Simulation summary

| crystal | space group | system | theory | remark | result |
|---|---|---|---|---|---|
| orthorhombic Co8 Mo1 Ta1 Ti2 | Pmm2 | vanadium atom occupying a Ti lattice site (next to 12 Co, 2 Ta and 2 Ti), site fraction 1/4 | r2SCAN | doubtful | density of states within about 0.4 eV of the Fermi level 1.024 states/eV per atom; spin polarisation near the Fermi level -17.26 %; net spin moment of the cell 25.75 μB; largest spin moment on one atom 1.641 μB |
| orthorhombic In1 Li1 Mg2 Se4 | Ama2 | - | r2SCAN | - | hole mass (harmonic mean over directions) 0.595 m_e; median energy of the optical transitions 6.260 eV |
| tetragonal Al5 Ca1 Rh1 | P4/mmm | Na_Ca center, site fraction 1/4 | r2SCAN | - | lattice constant a 4.282 Å; lattice constant c 6.853 Å; mean distance from the doped site to its 12 nearest neighbours 2.977 Å; change in volume per atom -0.857 % |
| trigonal Co2 Cu3 Ni1 | P3m1 | - | EAM (force field) | - | shear modulus (Hill average) 60.37 GPa; Young's modulus (Hill average) 158.5 GPa; elastic constant C11 242.2 GPa; elastic constant C12 120.5 GPa; elastic constant C13 71.09 GPa; elastic constant C33 261.1 GPa |
| tetragonal Ag3 Sc2 | I4/mmm | (110) surface, 9.8 Å thick film | LDA | - | density of states within about 0.2 eV of the Fermi level 0.876 states/eV per atom |
| InGaAl4P6 | P3m1 | - | PBEsol | - | calculated widest gap near the Fermi level 1.017 eV; calculated gap between filled and empty levels 1.017 eV |
| tetragonal In1 Pd12 Y3 | P4/mmm | - | r2SCAN+SOC | - | density of states within about 0.4 eV of the Fermi level 0.559 states/eV per atom |
| orthorhombic C3 Si2 Zr1 | Pmm2 | neutral Zr_i center, simulation box of 24 atoms | LDA | - | calculated gap between filled and empty levels 0.000 eV |
| rhombohedral ordered Hf0.5Ti0.5VN2 | R3m | - | MACE-MPA-0 (machine-learned potential) | - | formation energy -1.40 eV per atom |
| cubic Laves phase NbCo2 | - | Li_Nb center, site fraction 1/8 | SevenNet-l3i5 (machine-learned potential) | - | substitution energy 0.91 eV |
| monoclinic C5 Si1 Ta4 Zr2 | Pm | neutral V_C center (site 1 of 5), simulation box of 24 atoms | r2SCAN+SOC | - | density of states within about 0.4 eV of the Fermi level 0.356 states/eV per atom |
| Pd2Au2Ag3 | C2/m | (100) surface, 8.8 Å film | r2SCAN | - | surface energy 1.42 J/m² |
| radium oxide (RaO) | - | (11-20) thin film, t ≈ 12 Å, outermost Ra atoms replaced with Sr | HSE06 | - | ionization potential 3.19 eV |
| orthorhombic Ba1 O8 Si2 U1 | Cmcm | neutral V_O center (site 3 of 5), simulation box of 24 atoms | DD-r2SCANH | doubtful: differences from other cells or methods may come from unequal k-meshes, smearings or other settings | largest spin moment on one atom 1.344 μB |
| tetragonal Au3 Hf2 Rh1 | P4mm | (110) surface, 4.9 Å thick film | TM | doubtful | density of states within about 0.2 eV of the Fermi level 0.685 states/eV per atom |
| tetragonal C2 Hf1 Ta1 | P4/nmm | (101) surface, 9.0 Å thick film | HSE03 | - | work function 4.26 eV |
| double perovskite MgLa2GeO6 | - | K_La center, site fraction 1/6 | r2SCAN | - | lattice constant a 5.529 Å; lattice constant c 13.38 Å; mean distance from the doped site to its 3 nearest neighbours 2.648 Å; change in volume per atom 0.615 % |
| delafossite cuprous ferrite | - | Mn_Fe center, site fraction 1/7 | HSE06 | - | net spin moment of the cell 32 μB; largest spin moment on one atom 4.142 μB |
| orthorhombic Mo1 Ni2 | Cmcm | (001) surface, 10.4 Å thick film | PBEsol | - | surface energy 2.56 J/m² |
| cubic Al1 Ir1 Mg1 Rh1 | F-43m | (110) surface, 10.7 Å thick film | LDA | doubtful | density of states within about 0.2 eV of the Fermi level 0.466 states/eV per atom |
| tetragonal indium (In) | I4/mmm | - | r2SCAN-L | - | density of states within about 0.4 eV of the Fermi level 0.512 states/eV per atom |
| HfPd2Si2 | I4/mmm | - | r2SCAN | - | lattice constant a 3.907 Å; lattice constant c 10.22 Å; density 9.529 g/cm³; mean distance to the nearest neighbour 2.465 Å; shortest distance between two atoms 2.250 Å |
| monoclinic Hg3 Pb3 S1 Se1 Te4 | Cm | - | MS0 | doubtful: it includes the strain energy of another functional's geometry | formation energy -0.20 eV per atom |
| monoclinic cesium ozonide (CsO3) | P21/c | (001) surface, 3.9 Å thick film | PBEsol | - | surface energy 0.10 J/m² |